Calculated properties

We ran DFT-r2SCAN on an In atom (bonded to 5 O; 3.78 Å from the defect) at an O vacancy holding two H (charge +2; as one H on metal and a hydroxyl; the missing O was bonded to 1 In, 1 Ga and 2 Zn; nearest metals Ga at 1.8 Å, Zn at 2.1 Å, In at 2.3 Å, Zn at 2.5 Å and Zn at 3.3 Å) in a-InGaZnO$_{4}$ (cooling rate 270 K/ps) (remark: such values missed their lab check, which had only other elements; a learned potential made the glass) and found that its ¹¹⁵In quadrupolar coupling constant C_Q is -193 MHz and its η (EFG) is 0.87.